Calculated properties

When an O atom (bonded to 2 Ga and 1 Zn at 1.85 to 2.04 Å) in InGaZnO4 in a low-density amorphous state at 4.75 g/cm³ (quenched sample no. 1, free of defects) is calculated with HSE06 on r2SCAN geometries (remark: such values missed their lab check; a learned potential made the glass), the ¹⁷O QCC (C_Q) is 4.43 MHz.
We ran RPBE//r2SCAN+rVV10 on the reaction C4H9S* + H2O → BuSH + OH* at a full inhibitor layer of butanethiol (bound by BuSH → C4H9S* + ½ H2; 5.9 per nm²) on clean (110) surface of molybdenum (simulation cell cross-section 1.54 nm²) (remark: r2SCAN+rVV10 missed its lab check on layers' densities and losses; a higher saddle may lie on the way) and found that its ETS relative to the separated reactants is 1.44 eV and its highest energy barrier from a minimum lying on the path itself is 0.49 eV.
When an O atom (bonded to 2 Si at 1.62 to 1.64 Å with an angle of 177°; 2.6 Å from the defect's centre; 0.2 Å into the Si from the Si/SiO2 interface at the channel's lower face) at an O vacancy (charge 0; 0.9 Å into the amorphous SiO2 from the Si/SiO2 interface at the channel's lower face) in a stack of HfO2 on SiO2/Si(001) is calculated with HSE06 ΔSCF (remark: atoms' shifts narrowly missed their lab check; one small model of the interface), the O 1s core-level shift relative to the same atom in the defect-free structure is -0.17 eV.
When a substrate-free layer, 0.24 nm thick, parallel to the (111) plane of Al3Sc [Pm-3m] (1-atomic-layer slab, [10-1] transport direction, 300 K) is calculated with PBEsol on rescaled r2SCAN geometries (remark: not checked against measurements), the ballistic Landauer conductance per unit width at μ − EF = -0.2 eV is 3.69 G₀/nm, the ballistic Landauer conductance per unit width at μ − EF = -0.1 eV is 3.15 G₀/nm, the ballistic Landauer conductance per unit width at μ − EF = +0.1 eV is 1.78 G₀/nm and the ballistic Landauer conductance per unit width at μ − EF = +0.2 eV is 1.77 G₀/nm.
We ran transition-state theory on rev-vdW-DF2//r2SCAN+rVV10 on the reaction O-H* + RuCpEt(CO)2 → O-Ru(C5H5)(CO)2* + C2H6 (RuCpEt(CO)2 = dicarbonyl(cyclopentadienyl)(ethyl)ruthenium) on hydroxylated ZrO2(-111) in the monoclinic phase, with 4.5 bridging OH/nm² (surface cell area 1.33 nm², p = 10 Pa) (remark: this method missed its lab check on sticking probabilities; the saddle may be that of another motion; with estimated vibrations) and found that its decadic logarithm of the rate coefficient in s⁻¹ for reaction out of the adsorbed state at 250 °C is -1.7.
When the reaction O-H* + Ru(tmm)(CO)3 → O-Ru(CO)3(tmm·H)* (Ru(tmm)(CO)3 = tricarbonyl(trimethylenemethane)ruthenium) at a full inhibitor layer of bis(dimethylamino)dimethylsilane (bound by SiMe2(NMe2)2 + H* → SiC4H12N* + C2H7N; 2.0 per nm²) on β-phase Si3N4(0001) covered by 6.0 OH and 6.0 NH per nm² (simulation cell cross-section 1.50 nm²) is calculated with HSE06-D3(BJ)//r2SCAN+rVV10 (remark: not checked against measurements; a structure isn't fully relaxed; from a constrained structure, not a true saddle; the slab has a lower form), the ETS relative to the separated reactants is 3.82 eV, the Ea from the adsorbed state is 4.28 eV and the ETS(inhibited) − ETS(uninhibited), each at its best site is 3.00 eV.
When clean GaAs(110) with adsorbed BCl3 (molecular adsorption, coverage 0.74 nm⁻²) is calculated with r2SCAN+rVV10, the deformation energy of the surface is 0.44 eV, the ΔE_def of the adsorbate is 1.77 eV, the interaction energy (E_int) of the distorted fragments, adsorbate and surface is -3.29 eV, the nonlocal dispersion contribution to the adsorption energy is -0.36 eV, the ZPE change on adsorption is 0.00 eV and the maximum harmonic frequency of the adsorbate is 741 cm^-1.
When a Ga atom (with a share of the trapped electrons; neighbours O at 1.87, 1.91 and 1.95 Å; nearest metal Ga at 2.52 Å; 1.26 Å from the defect) at an O vacancy (charge 0; the missing O was bonded to 3 Ga; nearest metals Ga at 1.3 Å, Ga at 1.7 Å, Ga at 2.4 Å, Ga at 3.3 Å and Ga at 3.7 Å) in amorphous Ga2O3 is calculated with HSE06 on r2SCAN geometries (remark: such values missed their lab check; a learned potential made the glass; the sign means little, as η is near 1), the ⁷¹Ga quadrupolar coupling constant C_Q is 25.5 MHz and the EFG asymmetry parameter η is 0.96.
We ran DFT-PBEsol on a C-on-B substitution neighboring interstitial H (C_B–H_i) in h-BN [P6_3/mmc] (trigonal C_3v center with net charge 0, cell parameters taken from experiment) and found that its H–C bond length at the defect is 1.104 Å.
When an O vacancy in amorphous In-Ga-Zn oxide (In:Ga:Zn = 1:2:1) (mean over samples) is calculated with r2SCAN + transition-state theory (remark: a learned potential made the glass; not checked against measurements), the log10 of the defect diffusivity in cm²/s, charge +2, 100 °C is -22.1, the log10 of the defect diffusivity in cm²/s, charge +2, 200 °C is -17.7, the log10 of the defect diffusivity in cm²/s, charge +2, 300 °C is -14.9 and the log10 of the defect diffusivity in cm²/s, charge +2, 400 °C is -12.9.
We ran HSE06 + Boltzmann transport with a constant mean free path on LuPtGa [Pnma] (r2SCAN cell and atomic positions, with c > a > b) (remark: not checked against measurements) and found that its transverse orbital magnetoresistance Δρ/ρ at Bλ = 100 T nm (averaged over three axes) is 2.4 %, its transverse orbital magnetoresistance Δρ/ρ at Bλ = 1000 T nm (averaged over three axes) is 50 %, its three-axis-averaged longitudinal orbital magnetoresistance at Bλ = 100 T·nm is 1.1 % and its three-axis-averaged longitudinal orbital magnetoresistance at Bλ = 1000 T·nm is 18 %.
We ran HSE06 on r2SCAN+rVV10 geometries on wurtzite ZnO with Ca on 8.33% of the cation sites ((0001) film at 0% biaxial strain, one quasi-random Zn44Ca4O48 cell) (remark: this method missed its lab check) and found that its computed energy gap (counting any defect levels) is 2.78 eV.
When a Ga atom (bonded to 4 O; to 5 O without the defect; 2.75 Å from the defect) at interstitial H (charge -1; as H on metal; nearest metals In at 1.9 Å, In at 1.9 Å, Ga at 2.7 Å, Ga at 2.8 Å and Ga at 3.3 Å) in amorphous In-Ga-O with In:Ga = 1:2 is calculated with LAK on r2SCAN geometries (remark: such values missed their lab check; a learned potential made the glass; usually not the lowest form at this charge), the ⁷¹Ga quadrupolar coupling constant C_Q is -21.2 MHz.
We ran rev-vdW-DF2 on r2SCAN+rVV10 geometries on the reaction Si-CH3 + H2 → Si-H + CH4 of one molecule with one Si-CH3 bond in porous organosilicate glass (SiCOH) with a CH3:Si ratio of 2:3 (Si27C18O45H54 model) (for one representative 1.84 Å Si–C bond, attacked Si coordinated by 3 O and 1 C, leaving C by 3 H and 1 Si, at 111°, 111° and 112° to the breaking bond) (remark: the same calculation in r2SCAN+rVV10 missed its lab check on reaction energies; the glass is a bond-switching model) and found that its reaction energy E_rxn (w.r.t. the isolated molecule and bare glass, by-product outgassed, negative if downhill) is 0.00 eV.
We ran transition-state theory with Eckart tunneling on PBE0-D3(BJ)//ωB97X-D3(BJ) on the addition reaction MoO2Cl2 + HCHO → Mo(HCOO)(OH)Cl2 in the gas phase (remark: not checked against measurements; needs a change of spin, so may be far slower; may be far slower at low pressure) and found that its log10(k∞/cm³ molecule⁻¹ s⁻¹) at 100 °C on the singlet surface is -39.6, its log10(k∞/cm³ molecule⁻¹ s⁻¹) at 200 °C on the singlet surface is -34.9, its log10(k∞/cm³ molecule⁻¹ s⁻¹) at 300 °C on the singlet surface is -31.6 and its log10(k∞/cm³ molecule⁻¹ s⁻¹) at 400 °C on the singlet surface is -29.2.
When Mo on W's site beside O on Se's site in free-standing monolayer 2H-WSe2 is calculated with rev-vdW-DF2 (remark: a lower bound, as the guest's own compounds aren't counted; not checked against measurements), the neutral defect formation energy under W-rich conditions (Mo referenced to bcc Mo, O to O2 gas) is -2.90 eV and the neutral defect formation energy under Se-rich conditions (Mo referenced to bcc Mo, O to O2 gas) is -3.64 eV.
When an In atom (neighbours O at 2.01, 2.11, 2.12, 2.20 and 2.57 Å; H at 2.21 Å; nearest metal In at 3.36 Å; 2.21 Å from the defect) at an O vacancy holding two H (charge +1; as H2; the missing O was bonded to 3 Ga; nearest metals Ga at 1.8 Å, Ga at 2.2 Å, Ga at 2.3 Å, Ga at 3.3 Å and In at 3.4 Å) in amorphous In-Ga-O with In:Ga = 1:1 is calculated with HSE06 on r2SCAN geometries (remark: a learned potential made the glass; it may ionize in a larger cell; this form is never the stable one in HSE06), the local s spin magnetization inside the PAW sphere is 0.047 electrons, the p-electron spin moment of the atom within its PAW sphere is 0.032 electrons and the d-orbital spin population in the atom's PAW sphere is 0.009 electrons.
We ran DFT-PBEsol on the band of the bend of OH bonded to Ge (4 modes per cell) at the reacting site before the step O-H* + SiMe3(NMe2) → O-SiMe3* + HNMe2 on Ge(100)-2×1 saturated with one OH and one H per dimer (OH groups aligned on one side of the row) (supercell cross-section 1.3 nm²) (remark: not checked against measurements) and found that its per-cell infrared absorption intensity for light polarized normal to the surface is 130 km/mol.
When the reaction Ir(MeCp)(chd)* → Ir(chd)* + (MeCp)* on Ir(111) precovered with 5.0 O per nm² (1.61 nm² cell, chd: 1,3-cyclohexadiene) is calculated with r2SCAN+rVV10//rev-vdW-DF2 (remark: the same calculation in rev-vdW-DF2 missed its lab check on clean surfaces' barriers; the barrier may be too high, as the path starts above the reactants' lowest state; DFT didn't follow the whole path), the forward barrier Ea,fwd, referenced to the adsorbed reactant is 0.80 eV.
When a single Zn dopant replacing a host atom 2.2 Å under the Rh(111) surface is calculated with r2SCAN+rVV10 on rescaled rev-vdW-DF2 geometries (remark: the same calculation in rev-vdW-DF2 missed its lab check on pure metals; the slab may have a lower magnetic state), the energy to replace one rhodium atom with zinc using the elemental solids as reservoirs is -0.70 eV and the impurity segregation energy, E(this site) − E(same site type 4.3 Å deep) is -0.37 eV.
When a C atom (in C13H17HfO; bonded to H, 2 C and Hf; one of 8 alike) of the adsorbed product of the step O-H* + Hf(MeCp)2Me(OMe) → O-Hf(MeCp)2(OMe)* + CH4 on hydroxylated α-cristobalite SiO2(101) (single silanols, 4.9 OH/nm²) (areal coverage of 0.61 per square nanometer) is calculated with r2SCAN ΔSCF on r2SCAN+rVV10 geometries (remark: its lab check passed, but had no case like this; the product may have lower forms), the C 1s BE (vs. E_vac of the adsorbate-free surface, one-point calibration to experiment) is 290.11 eV.
When O interstitial in 1:4:1 (In:Ga:Zn) amorphous In-Ga-Zn oxide (at a site where it rests at charge 0 as a peroxide ion, with O bonded to Ga at 1.84 Å, Zn at 2.04 Å, and O bonded to In at 2.22 Å, Ga at 2.28 Å) is calculated with DFT-HSE06 (remark: a learned potential made the glass; not checked against measurements, and a related check on crystals missed; the RPA puts such levels lower in energy; one site in one model; includes a lasting rearrangement of the glass), the (0/2-) charge transition level below the CBM is 1.57 eV.
We ran rev-vdW-DF2 on magnesium replacing one aluminum atom in the outermost layer of the (110) surface of IrAl terminated by aluminum and iridium and found that its perpendicular height of magnesium measured from the outermost atoms of the clean surface is 0.29 Å, its Mg offset from the lattice site is 0.29 Å, its distance between Mg and the closest Ir atom is 2.73 Å, its distance between Mg and the closest Al atom is 2.99 Å, its net charge on magnesium (Bader partitioning) is 1.47 e and its maximum host-atom displacement Δr_max is 0.08 Å.
When CH3C(ads) → CH3(ads) + C(ads) on Si-terminated Mo3Si(110) is calculated with RPBE//rev-vdW-DF2 (remark: not checked against measurements), the reaction energy E_rxn, non-interacting separate adsorbates is 0.78 eV.